Simulation summary

Calculations on a wurtzite-phase GaN(0001) capacitor with VO₂-terminated SrVO₃(001) top and bottom electrodes shorted together (8 cation planes thick, cubic perovskite SrVO3 strained to fit the film, abrupt single-domain model) with r2SCAN+rVV10 (remark: not checked against measurements; an electrode reconstructed) yield an out-of-plane strain at the film center relative to bulk with the same in-plane lattice parameters of -0.3 %.
With r2SCAN+rVV10, we obtain for a shorted capacitor of tetragonal (P4mm) BaTiO3 (001) on SrO-ended SrRuO3(001) and under TiN(001) (17 cation planes thick, ending in TiO2, cubic perovskite SrRuO3 and rock-salt TiN strained to fit the film, abrupt single-domain model, polarized away from the top interface) (remark: not checked against measurements; the top electrode is strained by up to 6.1%) an out-of-plane strain at the film center relative to bulk with the same in-plane lattice parameters of -0.1 %.
With r2SCAN+rVV10, we obtain for a polar tetragonal (P4mm) PbZr₀.₅Ti₀.₅O₃(001) slab between the (001) faces of two short-circuited iridium electrodes (16 cation planes thick, ending in (Zr,Ti)O2 below and PbO above, ordered alloy, fcc Ir strained to fit the film, abrupt single-domain model, polarized away from the top interface) (remark: not checked against measurements) an out-of-plane strain at the film center relative to bulk with the same in-plane lattice parameters of -0.9 % and an average out-of-plane polar off-centering of cations relative to anions in the bulk of 0.42 Å.